crystal	symmetry	system	functional	surface energy per unit area [J/m²]
K2NaMoO3F3	R3	(10-11) facet	r2SCAN+rVV10	0.6